First-principles data

[DFT-r2SCAN] intermetallic RhNiCuAl [Pmmm]: energy of formation = -0.5 eV per atom
[DFT-HSE06] MgSc2HfO6 (magnesium scandium hafnium oxide) [R-3]: energy of formation = -3.5 eV per atom
[HSEsol] Ga2AlN2Sb [P63mc] (remark: doubtful): density of states within about 0.4 eV of the Fermi level = 0.140 states/eV per atom
[mTASK] Sr2ZrRuO6 (strontium zirconium ruthenium oxide) [Fm-3m]: net moment = 0.2 μB per atom
[DFT-PBEsol] Sc5Bi4Se [I4/m]: calculated band gap = 0.0 eV
[PET-OMAD-S (machine-learned potential)] intermetallic Sr2Ir [I4/mcm] (remark: without LO-TO splitting): top optical phonon = 149 cm⁻¹
[PET-OMat-S (machine-learned potential)] intermetallic LaNi4In [Cmmm]: shear modulus (Hill average) = 50.04 GPa, Young's modulus (Hill average) = 131.4 GPa, Poisson's ratio (Hill average) = 0.313, longitudinal speed of sound in a polycrystal = 4.678 km/s, transverse speed of sound in a polycrystal = 2.441 km/s, elastic Debye temperature = 322.0 K
[DFT-r2SCAN] CuHg2GaS4 [Fmm2]: energy relative to the I-4 order = 16.62 meV/atom
[DFT (LDA)] MgGeAs2 [I-42d], +2.4% biaxial strain in the (100) plane: mean electron mass = 0.05 electron masses
[DFT-HSE06] SnCd3STe3 [P3m1], (11-20) plane strained biaxially by -1.6%: volume = 34 Å³ per atom
[MACE-MPA-0 (machine-learned potential)] Hg2Cd4S3Se3 [P3m1], at 1 GPa: volume = 28 Å³ per atom
[DFT-r2SCAN] TiTaRh5Pt [Pmm2]: volume = 14 Å³ per atom